DFT results

formula & symmetry & case & theory & remark & result & expt. \\
\hline
BaTm2ZnO5 & Pnma & - & r2SCAN meta-GGA & - & electronic permittivity by r2SCAN 4.17 & - \\
Sc$_3$SnB(1 1 0) surface & No. 221 & - & DFT (PBEsol) & - & work function 2.6 eV & - \\
In$_4$SnSe$_4$ & No. 205 & - & r2SCAN+rVV10 & - & shear modulus 16 GPa; Young's modulus 40 GPa & - \\
HfZr$_3$N(0 1 0) surface & No. 31 & - & r2SCAN meta-GGA & - & adsorption energy of CO by r2SCAN -3.56 eV & - \\
Mg$_6$Rh & No. 63 & - & r2SCAN meta-GGA & - & net magnetic moment 0.0 μB per atom & - \\
Dy$_4$NiGa$_{12}$ & No. 229 & - & r2SCAN meta-GGA & - & formation energy -0.6 eV per atom & - \\
Li$_2$Ag$_4$In$_3$(0 0 1) surface & No. 12 & slab: large & the study of adsorption in BEEF-vdW (on RPBE's structures) & - & spread of the adsorption energy of Cl over BEEF-vdW's ensemble 0.14 eV & - \\
AgMg$_2$GaS$_4$ & No. 121 & - & r2SCAN+rVV10 & - & energy of the cheapest swap of two unlike atoms 0.52 eV & - \\
RuGe$_2$(2 0 $\bar{1}$) surface & No. 12 & - & RPBE & - & surface energy 0.8 J/m² & - \\
rock-salt AlN & - & substitutional zinc impurity at the aluminum site & the study of a defect (r2SCAN, against HSE06's band edges, with one trapped carrier's self-interaction removed) & - & defect's formation energy in mid-gap, under the growth that favours it 0.74 eV & - \\
Ba$_4$ZrO$_6$ & No. 167 & - & an optimally tuned hybrid (PBE-based) & - & tuned share of exact exchange at short range 23.4 %; spread of the Wannier function that it's tuned on 1.72 Å² & - \\
Cu$_3$AsS$_4$ & No. 215 & neutral missing copper atom, Cu-rich & r2SCAN meta-GGA & - & formation energy 0.8 eV & - \\
Rh$_2$As & No. 225 & - & r2SCAN meta-GGA & - & density 10.11 g/cm³; energy above competing phases -116 meV/atom; cohesive energy 5.11 eV/atom; states at Fermi level 0.34 per eV per atom & - \\
TiMnAs2 & P-3m1 & (10-10) surface & r2SCAN meta-GGA & - & surface energy 1.1 J/m² & - \\
Pt$_3$Ga$_5$Ge & No. 15 & - & r2SCAN meta-GGA & - & formation energy -0.6 eV per atom & - \\
Er2Ge2O7 & Fd-3m & - & HSE06 hybrid DFT & without spin-orbit coupling & least vertical distance from the electrons' band to the next, near its edge, in HSE06, up to 5 eV 1.50 eV & - \\
β′-AgZn & Pm-3m & - & revTPSS & - & calculated band gap 0.0 eV & AgZn (phase not stated): band gap = 0 eV (metallic, no gap) \\
Ca$_3$HgCo$_{16}$O$_{32}$ & No. 1 & - & r2SCAN+U & - & density 4.93 g/cm³ & - \\
Pr$_4$Ni$_3$Zn & No. 25 & - & r2SCAN meta-GGA & - & shear modulus 13 GPa; Young's modulus 37 GPa & - \\
Nb$_3$VSe$_6$ & No. 182 & - & r2SCAN meta-GGA & the magnetic order is undecided & net magnetic moment 0.2 μB per atom & - \\
Ag2CdGaSe4 & Pmn21 & - & r2SCAN+rVV10 & - & elongation of the equilibrium shape 1.14; flatness of the equilibrium shape 1.46; share of the equilibrium shape on its main form of face 30 %; mean surface energy of the equilibrium shape 0.382 J/m²; formation energy of a 5 nm particle -0.319 eV per atom; sphericity of the equilibrium shape 0.90 & - \\
TmP & Fm-3m & - & r2SCAN meta-GGA & - & shear modulus 71 GPa; Young's modulus 170 GPa & - \\
Zr$_5$O$_2$N & No. 15 & hydrogen interstitial & r2SCAN meta-GGA & - & binding energy of one added H atom 0.66 eV; volume that one added H atom takes up 2.0 Å³; change of the cell's net moment with one H atom added 0.00 μB & - \\
YRh$_3$As$_2$ & No. 12 & - & r2SCAN meta-GGA & - & volume 17 Å³ per atom & - \\